compound  symmetry  functional  remark  formation energy [eV per atom]
Ni4Au2CuAg2  C2/m  hybrid DFT (HSE06)  doubtful: it includes the strain energy of another functional's geometry  0.03
Al2Ga2YLa  P-3m1  r²SCAN+SOC  doubtful: it includes the strain energy of another functional's geometry  -0.68
Sc5PBi4  Immm  DFT (r2SCAN)  -  -0.97
Hf2ZrRhAu2Al3  Amm2  hybrid DFT (HSE06)  doubtful: it includes the strain energy of another functional's geometry  -0.83
Sn3Sc4Y2O2  I4/mmm  DFT-PBEsol  -  -1.65
BiMnSr2O6  C2/m  DFT (r2SCAN)  -  -2.27
MnIr3  P63/mmc  vdW-DF2  not the ground state  -0.14
V4Ca3Sr3O14  Cmmm  DFT-PBEsol  -  -2.86
Pt2NiCoFe12  I4/mmm  DFT (LDA)  doubtful: it includes the strain energy of another functional's geometry  0.07
GaIrSc  Pnma  PET-MAD-S 1.6 (machine-learned potential)  -  -0.94
Ni2La2GeSi  P-6m2  DFT (r2SCAN)  -  -0.74
RuV8  I4/mmm  BLYP  doubtful: it includes the strain energy of another functional's geometry  -0.13
ZrScGe4  Amm2  DFT (r2SCAN)  -  -0.62
Sn2CdCaRb4  C2/m  DFT-PBEsol  -  -0.17
Mg2CdZn2Se5  R3m  DFT (r2SCAN)  -  -1.06
Mn2PbCl6  P-31m  r²SCAN+rVV10  doubtful: it includes the strain energy of another functional's geometry  -1.59
Pt2Co5  C2/m  DFT (r2SCAN)  -  -0.09
Hf2MoO6  C2/m  DFT (LDA)  doubtful: it includes the strain energy of another functional's geometry  -3.25
VSc2C2  C2/c  WC  -  -0.64
Ir4Pt4CuNi5  P-1  hybrid DFT (HSE06)  doubtful: it includes the strain energy of another functional's geometry  -0.08
Si2GeC3  Cm  DFT-PBEsol  -  -0.06
WMoNbTaSe8  Pm  BEEF-vdW  doubtful: it includes the strain energy of another functional's geometry  -0.66
Be3Zn4Te7  R3m  MS1  doubtful: it includes the strain energy of another functional's geometry  -0.42
Hf5MoFe4  P4/mmm  DFT-PBEsol  -  -0.26